First-principles data

tetragonal strontium zirconium trioxide, -1% uniaxial strain parallel to [110]; PBE; electron effective mass 0.70 mₑ
Ti$_{2}$NbVO$_{8}$ (Cmm2), +3.6% uniaxial strain parallel to [010]; MACE-MPA-0 (machine-learned potential); strain energy per atom 10.08 meV per atom; σ (uniaxial, tension positive) 7.663 GPa
Li8MnO6 (R-3), at 2.5 GPa; r2SCAN; magnetic moment 0.20 μ_B/atom
LiRuIn2 (Fm-3m), +4.5% biaxial strain in the (110) plane; PBE; average DOS within approximately ±0.2 eV of the Fermi level 0.565 states/eV per atom; mean carrier speed at the Fermi energy 5.771 10⁵ m/s; strain energy per atom 36.76 meV per atom; mean in-plane stress (negative in compression) 6.600 GPa
TiRuSi$_{2}$ (P4/mmm); PBE; average DOS within approximately ±0.2 eV of the Fermi level 0.605 states/eV per atom; mean carrier speed at the Fermi energy 4.395 10⁵ m/s
Mg14AgSb (P-6m2), -1% uniaxial strain along [0001]; TPSS; average DOS within approximately ±0.4 eV of the Fermi level 0.385 states/eV per atom
normal spinel dizinc stannate; PBE; formation energy per atom -1.40 eV per atom
BaPd$_{2}$P$_{2}$ (P4/mmm); PBEsol; formation energy per atom -0.86 eV per atom